[a fit to the RPA's screening (on r2SCAN's bands)] CrVO4-type aluminium phosphate: inverse range of the screening = 1.48 Å⁻¹